* CoMnSr<sub>2</sub>O<sub>6</sub> [P4/mmm]: PBE+U D(E) averaged from about 0.2 eV below to about 0.2 eV above E<sub>F</sub> 0.471 states/eV per atom, spin polarization around the Fermi energy -47.09 %, largest on-site spin moment 2.977 μB
* NbSiC<sub>2</sub> [P3m1]: PET-OMat-S (machine-learned potential) polycrystalline shear modulus in the Voigt-Reuss-Hill approximation 58.23 GPa, Hill-averaged Young's modulus 158.2 GPa, C<sub>11</sub> 322.2 GPa, C<sub>12</sub> 108.6 GPa, C<sub>13</sub> 111.5 GPa, C<sub>33</sub> 375.0 GPa
* Fe<sub>4</sub>Mn<sub>19</sub>C<sub>6</sub> [Imm2]: PBE unit-cell parameter a 7.359 Å, b 10.39 Å, unit cell dimension c 7.352 Å
* K2TeBr6 [Fm-3m], at 2 GPa: LDA unit-cell parameter a 10.11 Å, density 4.405 g/cc, mean nearest-neighbour distance 2.857 Å, ⟨d<sub>NN</sub>⟩ (Te site, 6-fold coordination) 2.651 Å